First-principles data

monoclinic CdBi (space group #12) / r²SCAN+D4 / magnetic moment per atom: 0.00 μ_B/atom
tetragonal Pr2InGe2 (space group #127) / r²SCAN (remark: 4f moments left out) / magnetic moment per atom: 0.00 μ_B/atom
rhombohedral Mg24Zn7NiTe32 (space group #160) / r²SCAN+rVV10 (remark: the magnetic order is undecided) / magnetic moment per atom: 0.03 μ_B/atom
tetragonal YBiV2O8 (space group #119) / HSE06 / magnetic moment per atom: 0.00 μ_B/atom
CsBa2Cr2F11 (space group I4/mmm) / r²SCAN+U / magnetic moment per atom: 0.00 μ_B/atom
orthorhombic Cu2ZnSiTe2S2 (space group #42) / r²SCAN / magnetic moment per atom: 0.00 μ_B/atom
α-Na3PS4 / r²SCAN / magnetic moment per atom: 0.00 μ_B/atom
MgTi5N6 (space group C2/m) / PBEsol / magnetic moment per atom: 0.00 μ_B/atom
orthorhombic NdP3O9 (space group #20) / HSE06 (remark: 4f moments left out) / magnetic moment per atom: 0.00 μ_B/atom
PtAg5 (space group P-62m) / r²SCAN / magnetic moment per atom: 0.00 μ_B/atom
rhombohedral Rb2Zn3F8 (space group #166) / r²SCAN+rVV10 / magnetic moment per atom: 0.00 μ_B/atom
cubic spinel ZnIn2O4 / HSEsol / magnetic moment per atom: 0.00 μ_B/atom